With DFT (PBEsol), we obtain for ScAlO3 (space group R32) (constrained to the GaAlO3 lattice) (remark: doubtful) an electron band mass of 5.14 m₀.